DFT results

NiAgCu2 (I-4m2), +1.2% uniaxial strain along [110] by r²SCAN → lattice constant a 3.734 Å, lattice constant c 7.273 Å, density 9.619 g/cm³, mean distance to the nearest neighbour 2.606 Å, shortest distance from Cu to its first shell of neighbours 2.606 Å, longest distance from Cu to its first shell of neighbours 2.654 Å
Mn6Co16Ge7 (Fm-3m) by GGA-PBE → lattice constant a 11.35 Å